Calculated properties

MnCo3Al4 [No. 123]
functional: GGA-PBEsol
magnetic moment per atom: 0.2 μB/atom

Nb2VS6 [No. 8]
functional: r2SCAN+rVV10
magnetic moment per atom: 0.3 μB/atom

Hf2VTe6 [No. 12], two-dimensional (2D) nanosheet, 2-layer
functional: r2SCAN+D3(BJ)
magnetic moment per atom: 0.2 μB/atom

MnPdP [No. 129], (100) face, 3.6 Å thin film
functional: r²SCAN
magnetic moment per atom: 1.3 μB/atom

MgLa2MnO6 [No. 148]
functional: HISS
magnetic moment per atom: 0.3 μB/atom

KUF6 [No. 148]
functional: r²SCAN
magnetic moment per atom: 0.1 μB/atom

Ti3Pd2 [No. 123], (101) face, 11.2 Å thin film
functional: N12
magnetic moment per atom: 0.1 μB/atom

beta-cobalt metal, (111) face, 4.0 Å thin film
functional: MVS
remark: doubtful
magnetic moment per atom: 1.7 μB/atom

Co5PdCu2O2 [No. 139]
functional: GGA-PBEsol
magnetic moment per atom: 0.7 μB/atom

HfFeGe [I4/mmm], (001) surface, 19.7 Å film
functional: r²SCAN
magnetic moment per atom: 0.8 μB/atom

AgTl2VCl6, thin (10-10)-oriented layer, about 12 Å thick, orientation given in the ordered crystal's axes, with bromine in place of the outermost chlorine
functional: GGA-PBEsol
magnetic moment per atom: 0.2 μB/atom

PuCu2Si2 [No. 139]
functional: r²SCAN
remark: not the ground state
magnetic moment per atom: 1.0 μB/atom

Na3CrSiCO7 [No. 11]
functional: HSE
magnetic moment per atom: 0.2 μB/atom

SrMgCuF8 [No. 8]
functional: r2SCAN0
magnetic moment per atom: 0.1 μB/atom

Fe2Ni3Al3 [No. 38]
functional: HSE
magnetic moment per atom: 0.8 μB/atom

GdRhSi [No. 62]
functional: GGA-PBEsol
magnetic moment per atom: 2.4 μB/atom

Fe5CoNi4 [P4/m], (101) surface, 8.9 Å film
functional: r2SCAN+rVV10
magnetic moment per atom: 2.0 μB/atom

CoPtCuAl5 [P4mm], (110) surface, 10.0 Å film
functional: r2SCAN+rVV10
magnetic moment per atom: 0.1 μB/atom

UCuBi2 [No. 129]
functional: r2SCAN+SOC
remark: not the ground state
magnetic moment per atom: 0.6 μB/atom

VFePtPd [No. 119], (100) face, 3.8 Å thin film
functional: r2SCAN+rVV10
magnetic moment per atom: 1.5 μB/atom

HoTlSe2 [No. 166], (11-20) face, 4.1 Å thin film
functional: MGGAC
magnetic moment per atom: 1.0 μB/atom

Co4Ni5 [No. 139], (100) face, 14.7 Å thin film
functional: LDA
magnetic moment per atom: 1.1 μB/atom

Mn2FePtNi4 [Cmmm]
functional: PBEsol+SOC
magnetic moment per atom: 1.6 μB/atom

Nb5Co5RuPt [No. 44]
functional: r²SCAN
magnetic moment per atom: 0.6 μB/atom